a-SiO2 terminated by OH at an areal density of 4.1 nm⁻², band of the Hf-Cl stretch of Cl bonded to Hf (mixed with the torsion of OH bonded to Si; 2 modes per cell) at the reacting site after the step O-H* + HfCl4 → O-HfCl3* + HCl, lateral cell size 1.5 nm² by rev-vdW-DF2 (remark: one small patch, and a learned potential made the glass; the product may have lower forms) => mean length of the stretching bonds 2.315 Å
Mo (Im-3m), W-F pair (W on Mo's site and F off-centre on a vacant Mo site), 108-site supercell, 4.29 Å apart, on lattice sites 5.23 Å apart, sharing 1 host neighbour, F beside 5 Mo by r2SCAN meta-GGA (remark: this method missed its lab check on indium's pairs in Cu and Ag; may include binding to the vacancy beside F) => binding energy (positive if they attract) 0.000 eV
monoclinic hafnia, interstitial Li next to a Sn-on-Hf substitution (Li_i–Sn_Hf), spin-polarized, total moment 0 μB at charge state +1 and 1 μB at charge state 0 by HISS (remark: one charge is never the lowest (negative U); such values missed their lab check) => vertical photoionization energy (electron release from charge 0) 2.82 eV
Ru(tmm)(CO)3 adsorbed on Ru(10-15) precovered with 11.8 H per nm², 1.69 nm² cell, tmm: trimethylenemethane by optB88-vdW//rev-vdW-DF2 (remark: the same calculation in rev-vdW-DF2 missed its lab check on clean surfaces; a ligand is bound by another atom than usual) => adsorption energy (negative if bound) -3.09 eV
step SiCl4* → SiCl3* + Cl* on F-precovered CsCl-type RuSi(110) (Ru/Si termination, 12.3 F nm⁻²), simulation cell of 0.97 nm² in the surface plane by harmonic transition-state theory on optB88-vdW//rev-vdW-DF2 (remark: the same calculation in rev-vdW-DF2 missed its lab check on clean surfaces' barriers; the layer has a lower arrangement that the search missed; the surface itself rearranges; counts from the reactant's rearranged layer; the top may be too high, as its layer is in a higher form than the reactant's; may include a further rebuilding of the surface; only an estimate, as no saddle converged; DFT didn't follow the whole path) => log10 of the reaction probability per collision from the gas (300 °C, if the layer doesn't block it) -32.8
aqueous oxidation of the Ge-Si bond of Ge(OH)2-Si on an edge of a ten-atom cage cut from silicon and capped with H, as on a (100) face, with Si elsewhere (a cluster model of SiGe) by H2O2, 3 extra explicit H2O, [etchant] = 1 M, multistep oxidation pathway by B3LYP-D4/C-PCM (remark: this method missed its lab check; ωB97M-V's barriers for Ge and SiGe are far above those from measured etch rates) => Gibbs energy rise at 25 °C (between the two points that set ωB97M-V's barrier) 64.6 kJ/mol
monoclinic (P21/c) Hf0.5Zr0.5O2 with Mg on 6.25% of the cation sites and W on 6.25% of the cation sites, stress-free, one quasi-random Hf14Zr14Mg2W2O64 cell by HSE06 on r2SCAN+rVV10 geometries (remark: not checked against measurements) => highest filled level relative to the polar Pca21 phase's (aligned at the anions) 0.01 eV, lowest empty level relative to the polar Pca21 phase's (aligned at the anions) -0.11 eV
anatase titania, Co-on-Ti substitution (Co_Ti), charge -2, spin 3/2, about C2 symmetry, nucleus: Co with 6 O at 2.02 to 2.13 Å, part of the defect and with the most spin by DD-PBE0 on HSE06 geometries => net spin on the atom (in its Voronoi cell) 2.685 electrons
Ga interstitial near the amorphous Al2O3/amorphous InGa3Zn2O8 interface, 1.3 Å into the amorphous InGa3Zn2O8 from interface 1, bonded to 4 O at charge +3, bonded to 1 Ga + 3 O at charge +1, Fermi level at the VBM of amorphous InGa3Zn2O8, against α-Ga by HSE06 hybrid DFT (remark: one site in one model; includes a wider rearrangement of the stack; the defect moves or rebonds away from this site; not converged with the cell's size; an unsure charge correction; a hybrid's energy for a metal is a doubtful reference; not checked against measurements) => formation energy (charge +3) -9.64 eV, formation energy (charge +2) -5.07 eV, formation energy (charge +1) -2.74 eV
β-Si3N4(0001) with NH2 and NH coverages of 6.0 and 6.0 nm⁻², band of the Si-N stretch of NH2 bonded to Si (2 modes per cell) at the reacting site before the step N-H* + SiMe2(NMe2)2 → N-SiMe2(NMe2)* + HNMe2, lateral cell size 1.5 nm² by DFT (PBEsol) (remark: not checked against measurements) => infrared intensity (per cell, field normal to the surface) 21 km/mol
saddle point for the gas-phase SiH2I2 + (CH3)3CNH2 → SiHI2NHC(CH3)3 + H2 protonolysis reaction, on the singlet surface by ωB97X-D3(BJ) => magnitude of the imaginary frequency 1574 cm-1, Si-H distance (additional bond between the two reactants) 1.85 Å, Si-H Mayer bond order (additional bond between the two reactants) 0.20, total Hirshfeld charge on the first reactant's atoms -0.18 e
(Zn, Ti) co-doped layered hexagonal AlN with 8.33% Zn and 8.33% Ti on the cation sites, layers held flat, pinned to the wurtzite polymorph's (0001) surface mesh, biaxial in-plane strain of -2%, cation disorder from a single Al40Zn4Ti4N48 SQS by r2SCAN+rVV10 (remark: not checked against measurements) => energy relative to the wurtzite film 511.0 meV per formula unit
Ca- and Ta-codoped o-Hf0.5Zr0.5O2 (Pca2₁), Ca at 6.25% and Ta at 12.5% of the cation sublattice, zero pressure, single Hf13Zr13Ta4Ca2O64 SQS realization, uniform (no nucleation or domain walls) switching via Pbcm with through-plane O displacement past the cations by r2SCAN meta-GGA (remark: not checked against measurements) => switching barrier 154.9 meV per formula unit, energy of the reversed state relative to the start, with the dopants left in place 3.3 meV per formula unit, spontaneous polarization (half the charge switched along c) 69.7 μC/cm²
hydroxylated alpha-phase Al2O3(0001) carrying 5.1 on-top OH and 5.1 bridging OH per nm², etch step *Al + *OH + HI(g) → *Al-I + H2O(g) (HI turning OH into H2O), periodic slab with a lateral area of 1.37 nm² by rev-vdW-DF2//r2SCAN+rVV10 (remark: not checked against measurements; a higher saddle may lie on the way; the saddle covers only a later part of the step; the saddle covers only part of the step; the saddle may be that of another motion) => reverse barrier (from the adsorbed products) 0.22 eV
InAlP2 (P-4m2), C on P's site, with the pure elements as reservoirs by rev-vdW-DF2 with HSE06 band edges (remark: not checked against measurements) => formation energy with Fermi level in mid gap 2.11 eV, most stable charge with Fermi level in mid gap -1 e
wurtzite Al0.86Sc0.14N(0001) thin film sandwiched between MoSi2(110) electrodes under short-circuit conditions, 8 cation planes thick, ordered alloy with zigzag chains of the rarer cation, tetragonal MoSi2 strained to fit the film, abrupt single-domain model, at the interface that the polarization points toward by r2SCAN+rVV10 (remark: not checked against measurements; the electrode is strained by up to 7.5%; an electrode reconstructed) => distance from the film's outermost cations to the electrode's first plane 2.49 Å, buckling of the electrode's first plane 0.30 Å, Bader charge of the nearer half of the electrode -4.64 e/nm², mean Bader charge of the film's outermost N -2.31 e, greatest height of the film's N beyond its outermost cations -0.43 Å